LiBF₄ (R3) | DFT (r2SCAN) | net spin moment: 0.00 μ_B/atom
NbLi₂CsS₄ (I4̄2m) | DFT (r2SCAN) | net spin moment: 0.00 μ_B/atom
MoNbCl₇ (C2/m) | r2SCAN+U+rVV10 | net spin moment: 0.00 μ_B/atom
Mn₅Co₃O₁₂ (R3) | r2SCAN+U | net spin moment: 0.40 μ_B/atom